Q: What does DFT-PBEsol give for the (001) surface of Ag2S [P212121] (10.6 Å film)?
A: The ionization potential is 5.4 eV.